Simulation summary

[BLYP] Ta2WGe2Si4 (C222, no. 21) (remark: doubtful: it includes the strain energy of another functional's geometry): formation enthalpy = 0.09 eV per atom